low-density amorphous structure of InGaZnO4 at 4.75 grams per cubic centimetre, O atom (bonded to 2 In and 1 Ga; 3.11 Å from the defect) at interstitial H (charge +1; as a hydroxyl; nearest metals Ga at 2.5 Å, Ga at 2.5 Å, Zn at 2.6 Å, In at 2.9 Å and In at 3.2 Å) by r2SCAN (remark: not checked against measurements; a learned potential made the glass; the structure isn't a minimum in HSE06; without the cell's charged background, about 0.2 eV higher per unit of positive charge; with the core hole its sign may differ) → initial-state O 1s core-level binding energy shift relative to the O average in the defect-free film 0.10 eV, defect-induced initial-state shift in the O 1s binding energy of the same atom 0.37 eV